bare Ni(111) substrate, ordered monolayer of the thiol C8H18S (R-SH → RS* + ½ H2, R = octyl), coverage 3.85 molecules nm⁻², 1 per surface cell; optB88-vdW on rev-vdW-DF2 geometries (remark: not checked against measurements); SAM formation energy per molecule vs the unfunctionalized surface and gas-phase precursor (negative if exothermic) -2.49 eV
pristine (110) face of RuAl, ordered monolayer of the phosphonic acid C11H26NO3P (R-PO(OH)2 → RPO3H* + ½ H2, R = 11-aminoundecyl), coverage 3.99 molecules nm⁻², 1 per surface cell; rev-vdW-DF2 (remark: not checked against measurements; r2SCAN+rVV10's magnetism here may be an artefact); SAM formation energy per molecule vs the unfunctionalized surface and gas-phase precursor (negative if exothermic) -2.83 eV; area-normalized reaction energy with respect to the uncoated substrate and the vapor (negative values favorable) -11.3 eV/nm²; bare-substrate work function 4.95 eV
bare Ag(111) substrate, ordered monolayer of the thiol C11H22S (R-SH → RS* + ½ H2, R = undec-10-enyl), coverage 3.97 molecules nm⁻², 2 per surface cell; optB88-vdW on rev-vdW-DF2 geometries (remark: not checked against measurements; without the metal adatoms that real thiolates bind); SAM formation energy per molecule vs the unfunctionalized surface and gas-phase precursor (negative if exothermic) -1.88 eV
rutile TiO<sub>2</sub>, clean (110) surface, ordered monolayer of the carboxylic acid C5H10O2 (R-COOH → RCOO* + H*, R = butyl, H* on a surface anion), coverage 5.23 molecules nm⁻², 2 per surface cell; optB88-vdW on rev-vdW-DF2 geometries (remark: not checked against measurements; sensitive to the slab's thickness; not every molecule is bonded to the surface; protons moved, so the layer isn't quite the equation's product); SAM formation energy per molecule vs the unfunctionalized surface and gas-phase precursor (negative if exothermic) -1.83 eV
bare tetragonal SrTiO3(001), TiO2-ended, ordered monolayer of the phosphonic acid C6H7O3P (R-PO(OH)2 → RPO3H* + H*, R = phenyl, H* on a surface anion), coverage 3.3 molecules nm⁻², 1 per surface cell; BEEF-vdW on rev-vdW-DF2 geometries (remark: not checked against measurements); SAM formation energy per molecule vs the unfunctionalized surface and gas-phase precursor (negative if exothermic) -2.90 eV
bare Ta(110) substrate, ordered monolayer of the phosphonic acid C11H25O4P (R-PO(OH)2 → RPO3H* + ½ H2, R = 11-hydroxyundecyl), coverage 5.21 molecules nm⁻², 2 per surface cell; BEEF-vdW on rev-vdW-DF2 geometries (remark: not checked against measurements); SAM formation energy per molecule vs the unfunctionalized surface and gas-phase precursor (negative if exothermic) -3.05 eV; bare-substrate work function 5.01 eV
clean wurtzite ZnO(10-10), ordered monolayer of the carboxylic acid C11H5F17O2 (R-COOH → RCOO* + H*, R = 1H,1H,2H,2H-perfluorodecyl, H* on a surface anion), coverage 2.39 molecules nm⁻², 2 per surface cell; r²SCAN+rVV10 on rev-vdW-DF2 geometries (remark: not checked against measurements); SAM formation energy per molecule vs the unfunctionalized surface and gas-phase precursor (negative if exothermic) -3.42 eV
pristine (110) face of NiAl, ordered monolayer of the phosphonic acid C12H27O3P (R-PO(OH)2 → RPO3* + H2, R = dodecyl), coverage 4.33 molecules nm⁻², 1 per surface cell; rev-vdW-DF2 (remark: not checked against measurements); SAM formation energy per molecule vs the unfunctionalized surface and gas-phase precursor (negative if exothermic) -3.09 eV; area-normalized reaction energy with respect to the uncoated substrate and the vapor (negative values favorable) -13.4 eV/nm²; bare-substrate work function 4.95 eV
bare β-Ga2O3(010), ordered monolayer of the phosphonic acid C4H11O3P (R-PO(OH)2 → RPO3H* + H*, R = butyl, H* on a surface anion), 1.46 molecules per nm², 1 per cell; rev-vdW-DF2 (remark: not checked against measurements; the uncoated surface has a lower, rebuilt form; protons moved, so the layer isn't quite the equation's product); SAM formation energy per molecule vs the unfunctionalized surface and gas-phase precursor (negative if exothermic) -4.51 eV; area-normalized reaction energy with respect to the uncoated substrate and the vapor (negative values favorable) -6.6 eV/nm²
bare Al(111) substrate, ordered monolayer of the alkyne C8H6 (R-C≡CH → RCC* + ½ H2, R = phenyl), coverage 3.63 molecules nm⁻², 1 per surface cell; optB88-vdW on rev-vdW-DF2 geometries (remark: not checked against measurements; a thicker slab binds a little more weakly); SAM formation energy per molecule vs the unfunctionalized surface and gas-phase precursor (negative if exothermic) -1.01 eV
bare AlN(10-10), ordered monolayer of the amine C10H6F17N (R-NH2 → RNH2*, R = 1H,1H,2H,2H-perfluorodecyl), 3.24 molecules per nm², 1 per cell; optB88-vdW on rev-vdW-DF2 geometries (remark: not checked against measurements; protons moved, so the layer isn't quite the equation's product); SAM formation energy per molecule vs the unfunctionalized surface and gas-phase precursor (negative if exothermic) -3.80 eV
bare Rh(111) substrate, ordered monolayer of the phosphonic acid C12H24F3O3P (R-PO(OH)2 → RPO3H* + ½ H2, R = 12,12,12-trifluorododecyl), coverage 3.22 molecules nm⁻², 1 per surface cell; BEEF-vdW on rev-vdW-DF2 geometries (remark: not checked against measurements); SAM formation energy per molecule vs the unfunctionalized surface and gas-phase precursor (negative if exothermic) -1.91 eV; bare-substrate work function 5.37 eV
bare Mo(110) substrate, ordered monolayer of the alcohol C10H5F17O (R-OH → RO* + ½ H2, R = 1H,1H,2H,2H-perfluorodecyl), coverage 3.58 molecules nm⁻², 1 per surface cell; rev-vdW-DF2 (remark: not checked against measurements); SAM formation energy per molecule vs the unfunctionalized surface and gas-phase precursor (negative if exothermic) -2.36 eV; area-normalized reaction energy with respect to the uncoated substrate and the vapor (negative values favorable) -8.4 eV/nm²; bare-substrate work function 4.86 eV
bare Au(111) substrate, ordered monolayer of the phosphonic acid C18H39O3P (R-PO(OH)2 → RPO3* + H2, R = octadecyl), coverage 3.92 molecules nm⁻², 2 per surface cell; r²SCAN+rVV10 on rev-vdW-DF2 geometries (remark: not checked against measurements; without the herringbone reconstruction); SAM formation energy per molecule vs the unfunctionalized surface and gas-phase precursor (negative if exothermic) -0.25 eV; bare-substrate work function 5.30 eV
rutile SnO<sub>2</sub>, clean (110) surface, ordered monolayer of the thiol C10H5F17S (R-SH → RS* + H*, R = 1H,1H,2H,2H-perfluorodecyl, H* on a surface anion), coverage 3.11 molecules nm⁻², 2 per surface cell; optB88-vdW on rev-vdW-DF2 geometries (remark: not checked against measurements; sensitive to the slab's thickness); SAM formation energy per molecule vs the unfunctionalized surface and gas-phase precursor (negative if exothermic) -2.94 eV
bare hexagonal La<sub>2</sub>O<sub>3</sub>(0001), ordered monolayer of the thiol C6H6S (R-SH → RS* + H*, R = phenyl, H* on a surface anion), coverage 3.74 molecules nm⁻², 2 per surface cell; optB88-vdW on rev-vdW-DF2 geometries (remark: not checked against measurements; includes a rearrangement of the surface); SAM formation energy per molecule vs the unfunctionalized surface and gas-phase precursor (negative if exothermic) -1.90 eV
bare Re(0001), ordered monolayer of the thiol C10H5F17S (R-SH → RS* + ½ H2, R = 1H,1H,2H,2H-perfluorodecyl), 3.05 molecules per nm², 1 per cell; optB88-vdW on rev-vdW-DF2 geometries (remark: not checked against measurements); SAM formation energy per molecule vs the unfunctionalized surface and gas-phase precursor (negative if exothermic) -3.09 eV
bare m-HfO<sub>2</sub>(001) surface, ordered monolayer of the alcohol C10H5F17O (R-OH → RO* + H*, R = 1H,1H,2H,2H-perfluorodecyl, H* on a surface anion), coverage 1.9 molecules nm⁻², 1 per surface cell; r²SCAN+rVV10 on rev-vdW-DF2 geometries (remark: not checked against measurements; the surface may rebuild to a lower form; the reference surface relaxed to a lower form); SAM formation energy per molecule vs the unfunctionalized surface and gas-phase precursor (negative if exothermic) -3.39 eV
bare MgO(100), ordered monolayer of the sulfonic acid C18H38O3S (R-SO3H → RSO3* + H*, R = octadecyl, H* on a surface anion), 4.55 molecules per nm², 2 per cell; r²SCAN+rVV10 on rev-vdW-DF2 geometries (remark: not checked against measurements); SAM formation energy per molecule vs the unfunctionalized surface and gas-phase precursor (negative if exothermic) -3.76 eV
bare CoSi2(111), ending in a Si-Co-Si trilayer, ordered monolayer of the amine C10H6F17N (R-NH2 → RNH2*, R = 1H,1H,2H,2H-perfluorodecyl), 2.73 molecules per nm², 1 per cell; r²SCAN+rVV10 on rev-vdW-DF2 geometries (remark: not checked against measurements); SAM formation energy per molecule vs the unfunctionalized surface and gas-phase precursor (negative if exothermic) -1.90 eV; bare-substrate work function 5.34 eV
pristine (100) face of TiC, ordered monolayer of the phosphonic acid C4H11O3P (R-PO(OH)2 → RPO3H* + ½ H2, R = butyl), coverage 4.29 molecules nm⁻², 2 per surface cell; BEEF-vdW on rev-vdW-DF2 geometries (remark: not checked against measurements); SAM formation energy per molecule vs the unfunctionalized surface and gas-phase precursor (negative if exothermic) -1.54 eV; bare-substrate work function 4.65 eV
4H-SiC(0001), with one OH on each top Si atom, ordered monolayer of the silanetriol C7H10O3Si (O-H* + R-Si(OH)3 → O-Si(OH)2R* + H2O, R = benzyl), 3.49 molecules per nm², 2 per cell; BEEF-vdW on rev-vdW-DF2 geometries (remark: not checked against measurements; on the hexagonally stacked one of this polytype's two terraces; the silanes aren't cross-linked); SAM formation energy per molecule vs the unfunctionalized surface and gas-phase precursor (negative if exothermic) -0.30 eV
bare Pt(111) substrate, ordered monolayer of the phosphonic acid C12H24F3O3P (R-PO(OH)2 → RPO3H* + ½ H2, R = 12,12,12-trifluorododecyl), coverage 5 molecules nm⁻², 1 per surface cell; r²SCAN+rVV10 on rev-vdW-DF2 geometries (remark: not checked against measurements; includes a rearrangement of the surface); SAM formation energy per molecule vs the unfunctionalized surface and gas-phase precursor (negative if exothermic) -2.02 eV
clean β-Mo<sub>2</sub>N(001), ordered monolayer of the thiol C8H18S (R-SH → RS* + ½ H2, R = octyl), coverage 5.54 molecules nm⁻², 1 per surface cell; BEEF-vdW on rev-vdW-DF2 geometries (remark: not checked against measurements; r2SCAN+rVV10's magnetism here may be an artefact; the uncoated surface has a lower, rebuilt form); SAM formation energy per molecule vs the unfunctionalized surface and gas-phase precursor (negative if exothermic) -2.02 eV
pristine (100) face of TiN, ordered monolayer of the sulfonic acid C18H38O3S (R-SO3H → RSO3* + ½ H2, R = octadecyl), coverage 4.48 molecules nm⁻², 2 per surface cell; rev-vdW-DF2 (remark: not checked against measurements); SAM formation energy per molecule vs the unfunctionalized surface and gas-phase precursor (negative if exothermic) -4.09 eV; area-normalized reaction energy with respect to the uncoated substrate and the vapor (negative values favorable) -18.3 eV/nm²; bare-substrate work function 3.20 eV
pristine (100) face of ZrN, ordered monolayer of the carboxylic acid C11H5F17O2 (R-COOH → RCOO* + ½ H2, R = 1H,1H,2H,2H-perfluorodecyl), coverage 3.82 molecules nm⁻², 2 per surface cell; rev-vdW-DF2 (remark: not checked against measurements); SAM formation energy per molecule vs the unfunctionalized surface and gas-phase precursor (negative if exothermic) -3.51 eV; area-normalized reaction energy with respect to the uncoated substrate and the vapor (negative values favorable) -13.4 eV/nm²; bare-substrate work function 2.73 eV
bare Ir(111) substrate, ordered monolayer of the phosphonic acid C12H24F3O3P (R-PO(OH)2 → RPO3H* + ½ H2, R = 12,12,12-trifluorododecyl), coverage 4.49 molecules nm⁻², 2 per surface cell; BEEF-vdW on rev-vdW-DF2 geometries (remark: not checked against measurements; a thicker slab probably binds a little more strongly); SAM formation energy per molecule vs the unfunctionalized surface and gas-phase precursor (negative if exothermic) -1.61 eV
bare RuO2(110), ordered monolayer of the carboxylic acid C5H10O2 (R-COOH → RCOO* + H*, R = butyl, H* on a surface anion), 3.4 molecules per nm², 2 per cell; optB88-vdW on rev-vdW-DF2 geometries (remark: not checked against measurements; r2SCAN+rVV10's magnetism here may be an artefact; without spin, though the layer may be magnetic); SAM formation energy per molecule vs the unfunctionalized surface and gas-phase precursor (negative if exothermic) -2.88 eV
bare m-ZrO<sub>2</sub>(001) surface, ordered monolayer of the phosphonic acid C10H6F17O3P (R-PO(OH)2 → RPO3H* + H*, R = 1H,1H,2H,2H-perfluorodecyl, H* on a surface anion), coverage 1.86 molecules nm⁻², 1 per surface cell; r²SCAN+rVV10 on rev-vdW-DF2 geometries (remark: not checked against measurements; the surface may rebuild to a lower form; protons moved, so the layer isn't quite the equation's product; includes a rearrangement of the surface; the reference surface relaxed to a lower form); SAM formation energy per molecule vs the unfunctionalized surface and gas-phase precursor (negative if exothermic) -5.19 eV
rutile GeO<sub>2</sub>, clean (110) surface, ordered monolayer of the phosphonic acid C8H19O3P (R-PO(OH)2 → RPO3H* + H*, R = octyl, H* on a surface anion), coverage 3.74 molecules nm⁻², 2 per surface cell; rev-vdW-DF2 (remark: not checked against measurements; sensitive to the slab's thickness; a proton has passed between the heads, so the equation gives their average form); SAM formation energy per molecule vs the unfunctionalized surface and gas-phase precursor (negative if exothermic) -3.08 eV; area-normalized reaction energy with respect to the uncoated substrate and the vapor (negative values favorable) -11.5 eV/nm²
bare m-WO<sub>3</sub>(001) surface, ordered monolayer of the phosphonic acid C11H23O3P (R-PO(OH)2 → RPO3H* + H*, R = undec-10-enyl, H* on a surface anion), coverage 3.69 molecules nm⁻², 2 per surface cell; BEEF-vdW on rev-vdW-DF2 geometries (remark: not checked against measurements; protons moved, so the layer isn't quite the equation's product); SAM formation energy per molecule vs the unfunctionalized surface and gas-phase precursor (negative if exothermic) -2.02 eV
pristine (10-10) face of GaN, ordered monolayer of the alcohol C10H5F17O (R-OH → RO* + H*, R = 1H,1H,2H,2H-perfluorodecyl, H* on a surface anion), coverage 3.04 molecules nm⁻², 1 per surface cell; optB88-vdW on rev-vdW-DF2 geometries (remark: not checked against measurements); SAM formation energy per molecule vs the unfunctionalized surface and gas-phase precursor (negative if exothermic) -3.67 eV